{"formula": "LaCoRuB2", "sg": "I-4m2", "xc": "r2SCAN meta-GGA", "enthalpy of formation [eV/atom]": -0.48}
{"formula": "tetragonal Ba3Bi2", "sg": "I-42d", "xc": "r²SCAN+rVV10", "enthalpy of formation [eV/atom]": -1.18}
{"formula": "orthorhombic Sc2CrNpO8", "sg": "Cmmm", "xc": "r2SCAN meta-GGA", "enthalpy of formation [eV/atom]": -3.10}
{"formula": "orthorhombic Rb2CdGaSb2", "sg": "Ibam", "xc": "r²SCAN+rVV10", "enthalpy of formation [eV/atom]": -0.45}
{"formula": "Sr5Ga2P6", "sg": "Pbam", "xc": "r²SCAN+rVV10", "enthalpy of formation [eV/atom]": -1.11}
{"formula": "rhombohedral TaNb2VTe8", "sg": "R3m", "xc": "r²SCAN+rVV10", "enthalpy of formation [eV/atom]": -0.47}
{"formula": "tetragonal La4ScIn3", "sg": "I4/mmm", "xc": "r2SCAN meta-GGA", "enthalpy of formation [eV/atom]": -0.45}
{"formula": "tetragonal W2MoAl", "sg": "P4_2/mmc", "xc": "r2SCAN meta-GGA", "enthalpy of formation [eV/atom]": -0.14}
{"formula": "tetragonal Fe2NiPtN", "sg": "P4/mmm", "xc": "r2SCAN meta-GGA", "enthalpy of formation [eV/atom]": -0.22}
{"formula": "trigonal LaFeIrO6", "sg": "P312", "xc": "r²SCAN+U", "enthalpy of formation [eV/atom]": -1.93}
{"formula": "trigonal CdFe2I6Cl2", "sg": "P-3", "xc": "r²SCAN+U+rVV10", "enthalpy of formation [eV/atom]": -0.49}
{"formula": "orthorhombic Fe2Al", "sg": "Immm", "xc": "r2SCAN meta-GGA", "enthalpy of formation [eV/atom]": -0.15}
{"formula": "trigonal ordered Cs1.5Rb0.5KAs", "sg": "P3m1", "xc": "r²SCAN+rVV10", "enthalpy of formation [eV/atom]": -0.47}
{"formula": "rhombohedral MnAgAu4Al2", "sg": "R-3m", "xc": "r2SCAN meta-GGA", "enthalpy of formation [eV/atom]": -0.28}
{"formula": "tetragonal BaAu2GaAl", "sg": "P4/nmm", "xc": "r2SCAN meta-GGA", "enthalpy of formation [eV/atom]": -0.63}
{"formula": "monoclinic ScCoP", "sg": "P2_1/m", "xc": "r2SCAN meta-GGA", "enthalpy of formation [eV/atom]": -1.12}
{"formula": "orthorhombic Ca2RuPtSn4", "sg": "Amm2", "xc": "r2SCAN meta-GGA", "enthalpy of formation [eV/atom]": -0.62}
{"formula": "orthorhombic Sc5As3", "sg": "Pnma", "xc": "r2SCAN meta-GGA", "enthalpy of formation [eV/atom]": -1.24}
{"formula": "hexagonal CsCeSeS", "sg": "P-6m2", "xc": "r²SCAN+rVV10", "enthalpy of formation [eV/atom]": -2.08}
{"formula": "orthorhombic Fr2PtS2", "sg": "Immm", "xc": "r²SCAN+rVV10", "enthalpy of formation [eV/atom]": -1.05}
{"formula": "MgCoZn11", "sg": "C2/m", "xc": "r2SCAN meta-GGA", "enthalpy of formation [eV/atom]": -0.03}
{"formula": "Cd2SbAt", "sg": "I-42d", "xc": "r²SCAN+rVV10", "enthalpy of formation [eV/atom]": -0.20}
{"formula": "monoclinic AuInS", "sg": "P2_1/c", "xc": "r2SCAN meta-GGA", "enthalpy of formation [eV/atom]": -0.45}
{"formula": "rhombohedral Zr2Co3Ge", "sg": "R-3m", "xc": "r2SCAN meta-GGA", "enthalpy of formation [eV/atom]": -0.35}
{"formula": "tetragonal CaCoAuP", "sg": "P4/nmm", "xc": "r2SCAN meta-GGA", "enthalpy of formation [eV/atom]": -0.77}
{"formula": "VCrMnGa", "sg": "F-43m", "xc": "r2SCAN meta-GGA", "enthalpy of formation [eV/atom]": -0.22}
{"formula": "tetragonal Y4Co3Ga16", "sg": "P4/mmm", "xc": "r2SCAN meta-GGA", "enthalpy of formation [eV/atom]": -0.51}
{"formula": "tetragonal Rb4PuO5", "sg": "I4", "xc": "r²SCAN+U", "enthalpy of formation [eV/atom]": -2.11}
{"formula": "monoclinic AgZnGa6", "sg": "C2/m", "xc": "r2SCAN meta-GGA", "enthalpy of formation [eV/atom]": 0.09}
{"formula": "orthorhombic Y6Rh5Pd", "sg": "Cmmm", "xc": "r2SCAN meta-GGA", "enthalpy of formation [eV/atom]": -0.88}
{"formula": "monoclinic C4H4Al2Br6N2", "sg": "P2_1/c", "xc": "r²SCAN+rVV10", "enthalpy of formation [eV/atom]": -0.60}
{"formula": "rhombohedral K4LaAc3Se8", "sg": "R-3m", "xc": "r²SCAN+rVV10", "enthalpy of formation [eV/atom]": -2.09}